Simulation summary

At the r²SCAN with hybrid band edges level, the a-Nb0.9Zr0.1O2.45/4H-SiC insulator-semiconductor interface (remark: a learned potential made the glass; this method failed a lab check: barrier for electrons) shows an electron barrier of -0.155 eV. At the r2SCAN level, amorphous B2O3 on InP (remark: a learned potential made the glass; this method failed its lab check) shows an insulator density of 1.553 g/cm³ and an insulator's optical permittivity of 1.930. According to HSE06+SOC, the Ge0.9375Si0.0625–GaAs heterointerface on GaAs(110) (remark: this method failed a lab check: barrier for electrons) has an electron barrier from the first layer into the second of 0.031 eV. According to r²SCAN with hybrid band edges, the a-Si0.7Ti0.3O2/GaN insulator-semiconductor interface (remark: a learned potential made the glass) has a hole barrier of 2.416 eV. At the HSE06+SOC level, the GaP–Ga0.5625Al0.4375P heterointerface on GaP(001) shows an electron barrier from the first layer into the second of -0.257 eV, a hole barrier from the first layer into the second of 0.255 eV, a calculated first layer's gap of 2.218 eV and a calculated second layer's gap of 2.216 eV. According to HSE06, a tetragonal CdZnTe2(100) [zincblende (110)]/chalcopyrite-type ZnSnSb2(110) heterostructure (remark: not checked against measurements) has a valence offset (film less substrate) of -0.79 eV and a conduction offset (film less substrate) of 0.38 eV. At the r²SCAN+rVV10 level, orthorhombic PtSi(101) grown on orthorhombic As2O5(100) (remark: this method failed a lab check: work of separation) shows a work of separation of 1.91 J/m². According to r²SCAN+rVV10, tetragonal CuGaS2(110) grown on cubic BaS(100) has a work of separation of 0.56 J/m², a shortest distance across of 2.29 Å and an interface dipole of 1.98 eV.